cubic diamond (carbon), point defect Pt_C, defect charge of +2 / DFT-r2SCAN / Pt displacement from the ideal lattice site 0.01 Å